DFT results

ZnMoN2 [P63mc]
functional: r2SCANh
ε(0): 18.8

ordered GeTe0.75Se0.25 [R3m]
functional: AMSET without the carriers' screening of phonons (r2SCAN's bands fitted to HSE06's, with spin-orbit coupling)
AMSET electron drift mobility at room temperature: 167 cm²/(V s)
AMSET power factor at room temperature and optimal electron doping: 15.2 μW/(cm K²)
n-type Seebeck coefficient S (10¹⁹ cm⁻³, 300 K, AMSET): -222 uV/K
ZT at optimal n-type doping (T = 300 K, assumed κL): 0.34
AMSET-calculated n-type mobility at room temperature along the axis with the second-highest mobility: 100 cm²/(V s)
1/τ_POP (electrons, pure crystal, 300 K): 27.0 per ps